Task: estimate the r²SCAN result for VCrB2 in #38.
Answer: formation energy -0.67 eV per atom

When Fe5Si3 (P63/mcm) is measured, the formation enthalpy is -245 kJ/mol (298 K).
Q: What does r²SCAN give for Fe5Si3 in #140?
A: The formation energy is -0.24 eV per atom.

When NiS (phase not stated) is measured, the formation enthalpy is -20.4 kcal/mol (291 K, precipitated solid).
Task: estimate the r²SCAN+rVV10 result for nickel(II) sulfide (NiS) in #129.
Answer: formation energy -0.34 eV per atom

Q: What does r²SCAN give for LiCaAs in #129?
A: The formation energy is -1.22 eV per atom.

Q: What does r²SCAN+U give for CuFeRu2O6 in #12?
A: The formation energy is -1.25 eV per atom.

Task: estimate the r²SCAN+rVV10 result for Rb6Cu4Pd5S12 in #12.
Answer: formation energy -0.75 eV per atom

Task: estimate the r²SCAN result for BaZn3O4 in #4.
Answer: formation energy -1.89 eV per atom

Q: What does r²SCAN give for LiIn2Si2N5 in P21?
A: The formation energy is -0.81 eV per atom.

Q: What does HSE give for NaAgCuAuS2 in #9?
A: The formation energy is -0.49 eV per atom.

Q: What does r²SCAN give for Ta3Pt4C in P-1?
A: The formation energy is -0.64 eV per atom.

Task: estimate the r²SCAN result for SrN in C2/m.
Answer: formation energy -0.68 eV per atom

Task: estimate the r²SCAN result for Ni9Pt7 in #166.
Answer: formation energy -0.07 eV per atom